Calculated properties

Formula & Symmetry & Case & Theory & Result & measured \\
\hline
TiMoTaO$_{6}$ & P$\bar{3}$1c & -3% uniaxial strain along [11-20] & DFT (PBEsol) & calculated energy band gap 0.00 eV & - \\
SiO2 & P21/c & -0.75% biaxial strain in the (100) plane & DFT (PBEsol) & conduction-band effective mass 0.57 mₑ & SiO2 (amorphous): electron mass = 0.5 m_e (film, tunnelling effective mass, thermally grown thin oxide, Fowler-Nordheim tunnelling) \\